Relaxed structures from a DFT study of the reaction Si-N + HCl → Si-Cl + H-N of one molecule with one Si-N bond in hydrogenated amorphous silicon carbonitride (SiCN:H) with 21% H (modelled as Si46N32C26H28)

They can include metastable forms, forms that only their symmetry keeps from distorting, and reference structures, such as a clean host or a free molecule. Many lattices were held, and may come from another functional. Learned potentials proposed many of the starting structures, and made any amorphous part.

A cell of the film with the gas or its products, at a minimum along the reaction's path (26 C, 1 Cl, 29 H, 32 N and 46 Si atoms), relaxed in r2SCAN+rVV10:
134
Lattice="11.2932 -0.0652 0.0186 -0.0687 11.1147 0.2766 0.0202 0.2723 11.0325" pbc="T T T"
N 8.834 1.565 0.191
C 5.497 1.459 0.417
N 8.27 5.848 0.405
Si 1.493 2.783 0.483
Si 6.944 9.172 0.599
N 2.689 10.997 0.551
C 5.259 9.857 0.725
Si 9.911 2.857 0.793
C 4.568 4.529 0.803
Si 2.943 5.498 0.876
N 11.094 10.886 0.905
H 10.799 7.266 0.98
Si 4.324 8.278 1.149
N 11.223 6.362 1.175
H 9.2 8.954 1.25
C 8.547 9.842 1.288
C 6.001 7.37 1.383
N 0.128 2.348 1.509
Si 4.593 2.774 1.48
C 2.844 2.271 1.581
Si 5.76 0.147 1.751
Si 2.831 0.477 1.929
Si 5.637 5.431 1.909
H 10.579 4.293 2.106
Si 8.377 5.375 2.081
Si 0.039 0.698 2.157
C 9.575 3.936 2.265
N 6.987 4.418 2.283
H 2.519 2.778 2.499
N 7.089 0.347 2.666
N 3.534 8.39 2.747
C 2.295 5.791 2.801
Si 0.429 6.189 2.767
N 1.475 0.127 2.943
N 8.053 6.858 3.048
Si 8.479 10.711 2.989
C 4.242 11.151 3.147
C 9.951 0.757 3.336
C 5.085 2.797 3.321
H 0.036 4.886 3.27
Si 6.354 7.362 3.261
C 5.042 6.043 3.494
Si 9.8 2.637 3.634
Si 6.867 3.291 3.604
Si 3.472 6.923 3.68
Si 4.251 9.491 3.835
H 1.897 3.221 3.908
C 10.755 7.23 3.988
H 11.245 8.211 4.085
N 5.861 8.823 4.147
Si 4.668 1.217 4.26
N 8.217 2.559 4.27
Si 2.254 4.592 4.299
Si 8.922 7.608 4.329
Si 4.874 4.406 4.352
C 8.666 9.559 4.532
N 6.398 4.238 4.927
Si 1.776 11.162 4.92
N 3.006 9.78 5.249
Si 6.879 9.82 5.21
C 5.975 0.328 5.33
C 3.055 1.311 5.301
N 10.523 3.002 5.327
N 1.084 5.156 5.323
Si 9.736 10.99 5.318
H 2.678 2.321 5.412
H 6.791 1.043 5.46
N 3.613 4.527 5.462
Si 0.013 6.492 5.535
N 3.39 7.194 5.457
N 8.025 6.775 5.632
Si 8.86 2.624 5.867
H 3.633 10.262 5.918
Si 7.119 5.256 5.98
C 0.224 11.038 5.968
H 0.28 0.949 6.105
H 5.579 0.165 6.348
H 3.272 0.989 6.336
N 8.933 0.879 6.371
Si 0.276 4.076 6.376
H 7.896 7.41 6.43
Si 2.539 8.421 6.415
C 0.793 7.825 6.472
N 8.184 4.033 6.578
Si 3.952 5.936 6.567
H 7.096 9.275 6.564
H 0.017 8.561 6.709
H 0.395 10.405 6.843
N 5.752 5.764 7.002
C 10.671 5.474 7.06
Cl 4.946 8.705 7.592
Si 9.248 4.62 7.734
Si 0.77 6.541 7.821
N 1.205 3.626 7.939
H 7.221 7.775 7.973
Si 8.894 1.065 8.115
C 2.675 6.111 8.079
C 2.355 9.123 8.207
C 9.707 2.753 8.328
H 4.564 3.449 8.314
Si 6.674 6.466 8.292
H 1.32 9.479 8.287
H 3.03 9.929 8.492
H 6.517 0.881 8.562
N 8.24 5.633 8.674
Si 2.526 4.489 8.948
N 7.362 1.222 9.017
H 4.32 0.419 9.145
Si 0.027 3.105 9.128
H 9.107 2.86 9.235
N 4.192 3.866 9.172
H 10.474 10.604 9.188
Si 2.422 7.609 9.37
C 0.567 7.137 9.53
N 9.617 11.065 9.49
H 11.156 7.909 9.647
H 8.117 8.861 9.577
H 1.036 10.682 9.64
N 5.934 6.245 9.818
N 1.089 2.101 10.101
Si 5.436 4.599 10.193
Si 8.45 4.92 10.21
N 7.412 8.582 10.246
N 7.037 3.814 10.318
C 10.301 4.313 10.403
Si 1.224 0.429 10.537
Si 7.18 2.111 10.536
H 4.301 7.089 10.476
Si 4.42 0.373 10.626
Si 0.22 5.773 10.736
C 1.801 4.766 10.802
Si 6.975 7.096 10.917
Si 9.572 0.219 10.96
C 3.383 7.444 10.998

A cell of the film after the reaction (26 C, 1 Cl, 29 H, 32 N and 46 Si atoms), relaxed in r2SCAN+rVV10:
134
Lattice="11.2932 -0.0652 0.0186 -0.0687 11.1147 0.2766 0.0202 0.2723 11.0325" pbc="T T T"
N 8.834 1.563 0.19
C 5.498 1.457 0.417
N 8.268 5.848 0.405
Si 1.493 2.782 0.484
N 2.689 10.996 0.549
Si 6.943 9.17 0.599
C 5.259 9.855 0.725
Si 9.911 2.854 0.793
C 4.567 4.525 0.805
Si 2.942 5.494 0.881
N 11.094 10.884 0.905
H 10.803 7.268 0.98
N 11.219 6.361 1.178
Si 4.324 8.276 1.153
H 9.201 8.952 1.249
C 8.547 9.84 1.286
C 6.002 7.369 1.385
N 0.128 2.345 1.508
Si 4.593 2.771 1.481
C 2.844 2.268 1.582
Si 5.76 0.144 1.751
Si 2.831 0.473 1.929
Si 5.639 5.428 1.91
H 10.581 4.291 2.102
Si 8.379 5.374 2.081
Si 0.039 0.696 2.157
C 9.578 3.935 2.264
N 6.99 4.416 2.283
H 2.519 2.774 2.5
N 7.09 0.346 2.665
N 3.535 8.387 2.749
C 2.293 5.787 2.799
Si 0.427 6.192 2.771
N 1.474 0.123 2.942
Si 8.48 10.71 2.989
N 8.056 6.856 3.05
C 4.242 11.148 3.146
C 9.952 0.756 3.336
C 5.087 2.794 3.32
H 0.025 4.895 3.28
Si 6.355 7.359 3.264
C 5.043 6.04 3.493
Si 9.802 2.637 3.634
Si 6.869 3.289 3.604
Si 3.471 6.918 3.681
Si 4.252 9.487 3.837
H 1.889 3.219 3.907
C 10.76 7.238 3.993
H 11.244 8.222 4.086
N 5.864 8.822 4.149
Si 4.667 1.215 4.259
N 8.219 2.56 4.271
Si 2.253 4.588 4.298
Si 8.923 7.609 4.332
Si 4.874 4.402 4.351
C 8.667 9.558 4.531
N 6.398 4.235 4.927
Si 1.776 11.156 4.92
N 3.009 9.779 5.25
Si 6.881 9.823 5.21
C 5.978 0.332 5.328
C 3.053 1.309 5.298
N 10.525 3.003 5.328
N 1.087 5.157 5.323
Si 9.736 10.99 5.318
H 2.675 2.319 5.404
H 6.794 1.048 5.451
N 3.612 4.517 5.461
Si 0.027 6.502 5.538
N 3.386 7.183 5.452
N 8.017 6.779 5.633
Si 8.863 2.626 5.868
H 3.637 10.272 5.909
Si 7.117 5.255 5.978
C 0.225 11.036 5.969
H 0.282 0.948 6.104
H 5.586 0.174 6.347
H 3.269 0.992 6.334
N 8.934 0.879 6.37
Si 0.277 4.08 6.376
H 7.873 7.421 6.423
Si 2.571 8.424 6.434
C 0.816 7.828 6.479
N 8.187 4.037 6.576
Si 3.948 5.928 6.562
H 7.115 9.289 6.568
H 0.041 8.567 6.713
H 0.396 10.404 6.843
N 5.748 5.755 7.004
C 10.674 5.481 7.059
Cl 4.914 8.715 7.487
Si 9.251 4.627 7.731
Si 0.776 6.543 7.824
N 1.204 3.628 7.939
H 7.173 7.779 7.978
Si 8.894 1.066 8.113
C 2.679 6.11 8.082
C 2.357 9.125 8.228
C 9.707 2.757 8.325
H 4.562 3.448 8.315
Si 6.673 6.45 8.294
H 1.323 9.481 8.312
H 6.511 0.915 8.548
H 3.033 9.929 8.519
N 8.241 5.636 8.674
N 7.362 1.223 9.016
Si 2.526 4.488 8.951
H 4.325 0.416 9.144
Si 0.026 3.106 9.128
H 9.102 2.867 9.227
N 4.19 3.86 9.175
H 10.473 10.607 9.186
Si 2.418 7.607 9.381
C 0.566 7.135 9.534
N 9.617 11.067 9.489
H 11.156 7.908 9.65
H 8.112 8.858 9.575
H 1.032 10.686 9.639
N 5.929 6.241 9.819
N 1.089 2.102 10.101
Si 5.434 4.595 10.196
Si 8.45 4.919 10.211
N 7.407 8.58 10.244
N 7.037 3.813 10.317
C 10.3 4.312 10.403
Si 1.223 0.43 10.536
Si 7.181 2.11 10.537
H 4.299 7.084 10.48
Si 4.421 0.372 10.626
Si 0.219 5.772 10.74
C 1.8 4.764 10.804
Si 6.973 7.094 10.917
Si 9.573 0.217 10.96
C 3.383 7.44 11.004

A cell of the film after the reaction (26 C, 1 Cl, 29 H, 32 N and 46 Si atoms), relaxed in r2SCAN+rVV10:
134
Lattice="10.6766 -0.1583 -0.1676 -0.1569 11.6929 0.0446 -0.16 0.0459 11.3852" pbc="T T T"
C 6.74 11.166 0.092
Si 6.614 5.242 0.228
H 1.86 7.706 0.222
Si 3.736 9.596 0.163
C 3.662 11.4 0.228
H 2.174 1.496 0.315
H 7.485 0.344 0.397
N 5.662 6.728 0.456
Si 4.757 3.041 0.594
H 1.27 4.764 0.601
H 1.377 11.098 0.706
C 9.516 7.351 1.237
H 7.049 3.191 1.444
C 6.216 3.909 1.434
H -0.116 7.179 1.357
Si 9.365 9.154 1.413
N 4.88 9.103 1.513
H 9.921 0.682 1.681
Si 6.206 10.297 1.68
N 3.89 2.146 1.803
Si 4.019 0.411 1.94
H 8.989 6.696 1.929
Si 4.978 7.397 1.949
H 2.591 8.01 2
Si 1.053 11.153 2.126
H 6.369 0.884 2.234
H 2.651 6.275 2.215
C 7.757 9.495 2.331
H 0.603 1.859 2.402
N 0.092 9.755 2.438
C 0.128 0.877 2.499
H 5.992 4.177 2.469
C 3.138 7.211 2.514
C 5.806 0.057 2.7
H 3.921 2.611 2.715
H 6.921 6.062 2.678
H 8.051 10.317 3.018
N 2.592 11.396 3.003
H 3.744 4.729 3.101
C 6.262 6.717 3.259
Si 7.369 8.248 3.682
Si 10.394 8.957 3.824
H 1.356 4.242 3.911
Si 10.336 0.402 4.074
H 8.629 1.94 4.063
N 3.838 4.854 4.106
N 9.031 7.899 4.231
H 0.862 8.273 4.207
N 8.734 0.971 4.371
Si 2.916 7.529 4.37
Si 6.173 0.377 4.614
H 6.263 1.856 4.607
Si 2.998 10.92 4.608
H 1.456 2.022 4.675
Si 5.203 5.837 4.692
N 10.086 10.411 4.669
N 6.464 9.137 4.848
Si 2.246 4.899 4.91
C 3.043 9.186 5.046
N 4.423 7.237 5.135
N 0.708 1.601 5.223
N 1.75 6.549 5.213
N 4.63 11.193 5.177
Si 4.839 8.844 5.49
H 7.526 6.548 5.588
Cl 3.871 1.958 5.657
Si 8.759 7.308 5.843
N 2.07 11.273 6.039
Si 8.731 0.871 6.118
H 9.52 3.037 6.135
H 4.527 11.319 6.183
Si 9.981 9.884 6.348
C 7.171 -0.058 6.385
Si 6.991 9.727 6.419
H 1.873 3.117 6.465
C 2.302 4.107 6.544
C 5.478 5.253 6.466
N 9.947 6.333 6.635
Si 0.86 7.14 6.592
N 0.632 8.883 6.622
Si 2.158 9.656 6.587
Si 1.173 0.731 6.652
N 8.861 2.505 6.706
H 6.408 4.703 6.674
C 10.175 -0.091 6.938
C 8.533 8.87 6.904
Si 4.165 4.064 7.157
H 7.65 6.043 7.289
C 5.496 8.911 7.28
Si 5.527 6.932 7.702
Si 4.008 1.308 7.878
N 4.913 2.702 7.998
Si 6.966 0.407 8.219
Si 1.978 4.875 8.191
C 7.303 6.568 8.176
C 2.155 1.106 8.307
C 1.415 6.606 8.292
C 2.769 9.603 8.345
Si 8.928 2.789 8.415
Si 10.211 6.08 8.395
N 3.572 4.735 8.572
Si 8.227 8.09 8.584
Si 4.582 9.871 8.586
C 5.164 0.01 8.688
Si 9.877 -0.024 8.726
N 9.11 4.515 8.742
N 7.377 2.043 8.85
N 10.115 1.664 9.116
N 8.099 11.13 9.069
Si 2.6 7.841 9.221
Si 1.958 11.09 9.198
C 4.42 7.003 9.28
Si 5.924 2.8 9.413
N 1.229 3.957 9.436
Si 7.642 5.229 9.368
Si 1.094 2.237 9.502
C 9.792 7.554 9.504
N 0.325 10.746 9.532
C 6.064 4.504 9.933
Si 4.385 5.237 9.9
C 7.302 8.442 10.21
N 4.722 9.413 10.277
Si 0.062 9.245 10.408
Si 5.557 7.916 10.451
Si 7.794 10.2 10.511
Si 5.166 0.256 10.633
N 5.204 1.995 10.767
C 1.914 8.585 10.92
N 8 5.697 10.994
Si 8.632 7.26 10.956
N 1.6 2.264 11.134
Si 1.914 3.95 11.081
N 9.397 9.842 11.218
N 3.596 4.369 11.255

A cell of the film after the reaction (26 C, 1 Cl, 29 H, 32 N and 46 Si atoms), relaxed in r2SCAN+rVV10:
134
Lattice="10.6766 -0.1583 -0.1676 -0.1569 11.6929 0.0446 -0.16 0.0459 11.3852" pbc="T T T"
H 1.833 7.654 0.129
H 2.311 1.421 0.186
Si 6.636 5.147 0.172
Si 3.686 9.567 0.245
C 6.692 11.19 0.211
N 5.689 6.605 0.432
C 3.727 11.376 0.41
H 7.45 0.377 0.474
Si 4.76 3.029 0.516
H 1.241 4.676 0.495
H 1.288 11.342 0.797
H 10.518 7.099 1.229
H 7.056 3.072 1.338
C 9.457 7.384 1.267
C 6.256 3.826 1.363
N 5.05 8.963 1.436
Si 9.178 9.185 1.411
H 9.783 0.578 1.715
H 2.625 7.23 1.731
N 3.929 2.195 1.772
Si 6.118 10.309 1.808
Si 5.093 7.291 1.934
H 8.967 6.701 1.959
Si 3.981 0.494 2.086
H 0.569 9.138 2.053
Cl 2.482 9.419 2.171
Si 1.09 11.335 2.244
H 0.349 1.91 2.418
H 6.059 4.086 2.406
C 7.696 9.561 2.436
C -0.039 0.895 2.55
H 3.15 5.821 2.49
C 3.312 6.894 2.5
N -0.072 9.829 2.467
H 6.285 0.809 2.656
H 3.906 2.715 2.65
H 7.047 6.033 2.782
C 5.62 0 3.019
H 8.041 10.368 3.112
N 2.641 0.187 3.222
H 4.019 4.545 3.169
C 6.337 6.692 3.3
Si 7.347 8.265 3.738
H 1.51 4.28 3.796
Si 10.311 8.974 3.91
Si 10.211 0.451 4.12
H 8.509 1.974 4.124
H 0.87 8.36 4.082
N 4.03 4.699 4.17
Si 2.961 7.622 4.281
N 9.007 7.884 4.279
N 8.631 1.006 4.424
H 1.399 1.961 4.673
Si 5.271 5.827 4.728
N 9.941 10.432 4.675
H 6.197 1.999 4.81
Si 2.38 4.895 4.835
Si 2.948 11.262 4.836
N 6.432 9.14 4.914
Si 5.844 0.567 5.001
C 3.252 9.394 5.034
N 1.807 6.564 5.142
N 4.394 7.2 5.123
N 0.622 1.641 5.253
H 7.494 6.564 5.63
Si 4.88 8.732 5.584
N 4.255 0.5 5.765
Si 8.739 7.291 5.892
N 1.716 11.159 5.997
Si 8.598 0.87 6.146
H 9.454 2.999 6.143
H 2.102 2.978 6.24
C 2.466 3.988 6.413
Si 9.949 9.878 6.356
C 7.051 -0.075 6.457
C 5.544 5.279 6.499
Si 0.86 7.067 6.529
N 0.612 8.809 6.507
Si 2.138 9.615 6.523
Si 6.968 9.72 6.477
N 9.936 6.285 6.617
Si 1.019 0.721 6.671
N 8.788 2.496 6.733
H 6.487 4.746 6.692
C 8.525 8.861 6.944
C 10.036 -0.097 6.957
Si 4.267 4.005 7.09
H 7.671 6.05 7.312
C 5.509 8.852 7.344
Si 4.114 1.019 7.525
N 4.949 2.517 7.69
Si 5.557 6.895 7.76
Si 2.04 4.744 8.094
C 2.173 1.018 8.182
C 1.437 6.489 8.213
C 7.328 6.554 8.211
Si 6.93 0.343 8.307
C 2.754 9.541 8.277
Si 8.921 2.741 8.437
Si 10.229 6.015 8.379
N 3.631 4.59 8.523
Si 8.217 8.081 8.623
Si 4.563 9.826 8.622
N 9.132 4.471 8.738
Si 9.823 -0.058 8.752
C 4.999 11.63 8.798
N 7.365 1.982 8.874
N 10.127 1.62 9.118
Si 1.9 11.013 9.056
N 8.058 11.089 9.133
Si 2.586 7.773 9.162
Si 5.852 2.724 9.266
N 1.252 3.87 9.338
C 4.404 6.953 9.285
Si 1.145 2.151 9.423
Si 7.665 5.179 9.351
C 9.783 7.506 9.504
N 0.281 10.687 9.483
C 6.075 4.43 9.842
Si 4.395 5.188 9.853
C 7.274 8.421 10.251
N 4.654 9.368 10.303
Si 0.039 9.195 10.383
Si 5.519 7.89 10.506
Si 7.731 10.193 10.578
Si 5.107 0.244 10.67
N 5.109 1.988 10.65
C 1.878 8.531 10.817
N 1.67 2.187 11.05
Si 1.929 3.882 10.996
N 8.02 5.64 10.982
Si 8.611 7.22 10.961
N 3.592 4.359 11.207
N 9.365 9.83 11.23
